Computed values

- LaIr2Al3 (space group P6/mmm): LAK D(E) averaged from about 0.2 eV below to about 0.2 eV above E_F 0.528 states/eV per atom
- TaMo7 (space group Im-3m): r²SCAN-L D(E) averaged from about 0.2 eV below to about 0.2 eV above E_F 0.599 states/eV per atom